Simulation summary

- TiAg3 (space group I4/mmm), NM calculation: r2SCAN density ρ 9.11 g/cm^3, cohesive energy per atom 3.19 eV per atom, density of states at the Fermi level 0.911 per eV per atom
- Mg7Sn8GeF48 (space group R-3): r2SCAN density ρ 4.00 g/cm^3, E_compound − E_competing phases 21 meV/atom, cohesive energy per atom 4.39 eV per atom